First-principles data

Within MACE-MPA-0 (machine-learned potential), Ga2AgAsSe2 (#119) is found to have a VRH shear modulus G of 17.67 GPa, a Young's modulus (Voigt–Reuss–Hill average) of 47.55 GPa, an elastic stiffness constant C11 of 81.86 GPa, an elastic stiffness constant C12 of 23.62 GPa, an elastic stiffness constant C13 of 44.14 GPa and an elastic stiffness constant C33 of 77.78 GPa.
Within PET-OMat-S (machine-learned potential), CrAsTe(001) surface (#198) (6.3 Å thick) is found to have an E_surf of 0.4 J/m2.